Calculated properties

formula	space group	system	method	remark	result
TaRuFeIn	F-43m	-	DFT-PBEsol	-	wavenumber of the lowest-lying optical phonon at the Brillouin zone centre (negative if imaginary) 151.2 cm⁻¹
Zr3Co4Ge2Si2	Immm	-	MACE-MPA-0 (machine-learned potential)	-	wavenumber of the lowest-lying optical phonon at the Brillouin zone centre (negative if imaginary) 100.3 cm⁻¹
Y3Se2S2	C2/m	-	MACE-MPA-0 (machine-learned potential)	-	wavenumber of the lowest-lying optical phonon at the Brillouin zone centre (negative if imaginary) 80.12 cm⁻¹
AuCu3-type uranium trialuminide	-	+2.25% uniaxial strain along [001], other dimensions held	SevenNet-0 (machine-learned potential)	not the ground state	wavenumber of the lowest-lying optical phonon at the Brillouin zone centre (negative if imaginary) 112.1 cm⁻¹
Ag2ZnSiSTe3	Cm	-	PET-MAD-S 1.6 (machine-learned potential)	-	wavenumber of the lowest-lying optical phonon at the Brillouin zone centre (negative if imaginary) 41.06 cm⁻¹
Co4ZnGa3	P4/mmm	-	PET-OMat-S (machine-learned potential)	-	wavenumber of the lowest-lying optical phonon at the Brillouin zone centre (negative if imaginary) 96.37 cm⁻¹
Cd2SnGeP2Bi2	C2	-	DFT-PBEsol	-	wavenumber of the lowest-lying optical phonon at the Brillouin zone centre (negative if imaginary) 29.71 cm⁻¹
Mn2CoNi9	P4/mmm	-	MACE-MPA-0 (machine-learned potential)	-	wavenumber of the lowest-lying optical phonon at the Brillouin zone centre (negative if imaginary) 104.5 cm⁻¹
RuNiCu3Al5	P4mm	-	DFT-r2SCAN	-	wavenumber of the lowest-lying optical phonon at the Brillouin zone centre (negative if imaginary) 86.63 cm⁻¹
Ru3Ni2Al5	P2/m	-	PET-OMat-S (machine-learned potential)	-	wavenumber of the lowest-lying optical phonon at the Brillouin zone centre (negative if imaginary) 140.5 cm⁻¹
HfPtCuIn	F-43m	-	DFT-PBEsol	-	wavenumber of the lowest-lying optical phonon at the Brillouin zone centre (negative if imaginary) 98.21 cm⁻¹
HfAuNi4	F-43m	-	PET-OMat-S (machine-learned potential)	-	wavenumber of the lowest-lying optical phonon at the Brillouin zone centre (negative if imaginary) 117.8 cm⁻¹
C22H14N2	P2_1/c	at 6 GPa	rVV10	-	wavenumber of the lowest-lying optical phonon at the Brillouin zone centre (negative if imaginary) 60.35 cm⁻¹
TaCoAgAl	F-43m	-	MACE-MPA-0 (machine-learned potential)	-	wavenumber of the lowest-lying optical phonon at the Brillouin zone centre (negative if imaginary) 79.16 cm⁻¹
CaPt2AlSn	P4/nmm	-	PET-MAD-S 1.6 (machine-learned potential)	-	wavenumber of the lowest-lying optical phonon at the Brillouin zone centre (negative if imaginary) 34.30 cm⁻¹
La2Pd4Sn3Si	P-4m2	-	DFT-HSE06	-	wavenumber of the lowest-lying optical phonon at the Brillouin zone centre (negative if imaginary) 43.02 cm⁻¹
Mo2CoNi2Si4	P3m1	-	PET-OMat-S (machine-learned potential)	-	wavenumber of the lowest-lying optical phonon at the Brillouin zone centre (negative if imaginary) 106.6 cm⁻¹
Cu5Li4	I4/mmm	-	PET-OMat-S (machine-learned potential)	-	wavenumber of the lowest-lying optical phonon at the Brillouin zone centre (negative if imaginary) 124.3 cm⁻¹
C38H22	P2_1/c	at 0.5 GPa	r2SCAN+D3(BJ)	-	wavenumber of the lowest-lying optical phonon at the Brillouin zone centre (negative if imaginary) 34.33 cm⁻¹
Li2MnCl4	I-42m	-	MACE-MPA-0 (machine-learned potential)	-	wavenumber of the lowest-lying optical phonon at the Brillouin zone centre (negative if imaginary) 75.81 cm⁻¹
TaVAu4Ni2	C222	-	PET-OMat-S (machine-learned potential)	-	wavenumber of the lowest-lying optical phonon at the Brillouin zone centre (negative if imaginary) 46.38 cm⁻¹
C22H19NOSe	P1	-	rVV10	-	wavenumber of the lowest-lying optical phonon at the Brillouin zone centre (negative if imaginary) 44.13 cm⁻¹
La4CoBi2	Cmmm	-	DFT-PBEsol	-	wavenumber of the lowest-lying optical phonon at the Brillouin zone centre (negative if imaginary) 31.47 cm⁻¹
V2MoFe	Fm-3m	-	BLYP	-	wavenumber of the lowest-lying optical phonon at the Brillouin zone centre (negative if imaginary) 183.9 cm⁻¹
Ag6Cu	R-3	-	DFT-PBEsol	-	wavenumber of the lowest-lying optical phonon at the Brillouin zone centre (negative if imaginary) 92.53 cm⁻¹
Au2InGaS4	I-42m	-	DFT-PBEsol	-	wavenumber of the lowest-lying optical phonon at the Brillouin zone centre (negative if imaginary) -31.18 cm⁻¹; reflectance at 589 nm 26.40 %; refractive index at a wavelength of 589 nm 2.852; absorption index k at 589 nm 0.814; refractive index at a wavelength of 193 nm 1.988; absorption index k at 193 nm 1.867
MgAuZn2Ge	I4mm	-	PET-OMat-S (machine-learned potential)	-	wavenumber of the lowest-lying optical phonon at the Brillouin zone centre (negative if imaginary) 66.65 cm⁻¹
UAu2	P6/mmm	-	DFT-r2SCAN	not the ground state; doubtful: it relaxed to a cell whose proportions differ from the given one's by over 8%	wavenumber of the lowest-lying optical phonon at the Brillouin zone centre (negative if imaginary) 66.65 cm⁻¹
Pd2AgSn	Pmmm	-	PET-MAD-S 1.6 (machine-learned potential)	-	wavenumber of the lowest-lying optical phonon at the Brillouin zone centre (negative if imaginary) 57.12 cm⁻¹
NiPt5Cu4	P4/mmm	-	PET-OMat-S (machine-learned potential)	-	wavenumber of the lowest-lying optical phonon at the Brillouin zone centre (negative if imaginary) 38.76 cm⁻¹
CsPb2F5	I4/mmm	-	rev-vdW-DF2	-	wavenumber of the lowest-lying optical phonon at the Brillouin zone centre (negative if imaginary) 50.11 cm⁻¹
YCr2AlO6	R3	-	DFT-PBEsol	-	wavenumber of the lowest-lying optical phonon at the Brillouin zone centre (negative if imaginary) 167.4 cm⁻¹